free pair of neutral titanium and iridium atoms, μ < 0 if Ir is δ−, lowest-energy electronic solution found by scalar-relativistic r2SCAN => dipole moment μ at an interatomic distance of 0.3 Å -0.04 D, dipole moment μ at an interatomic distance of 0.35 Å 2.12 D, dipole moment μ at an interatomic distance of 0.4 Å -0.01 D, dipole moment μ at an interatomic distance of 0.45 Å -1.86 D, dipole moment μ at an interatomic distance of 0.5 Å -1.82 D, dipole moment μ at an interatomic distance of 0.6 Å -1.01 D
gaseous BH2N(C(CH3)(NCH(CH3)2))(CH(CH3)2) by ωB97X-D3(BJ) => dipole moment 3.83 D
gaseous HfCl(NMe2)3 by PBE0-D3(BJ) => dipole moment 2.96 D, E_HOMO -6.40 eV, calculated HOMO–LUMO gap 6.04 eV, zero-point energy (ZPE) 644.0 kJ/mol, S⦵(298 K) 561 J/(mol K), ω of the strongest IR band (harmonic) 2977 cm^-1
free pair of neutral zinc and arsenic atoms, μ < 0 if As is δ−, lowest-energy electronic solution found by scalar-relativistic r2SCAN => dipole moment μ at an interatomic distance of 0.6 Å 0.13 D, dipole moment μ at an interatomic distance of 0.7 Å 0.38 D, dipole moment μ at an interatomic distance of 0.8 Å 0.35 D, dipole moment μ at an interatomic distance of 0.9 Å -0.08 D, dipole moment μ at an interatomic distance of 1 Å -0.40 D, dipole moment μ at an interatomic distance of 1.1 Å -0.15 D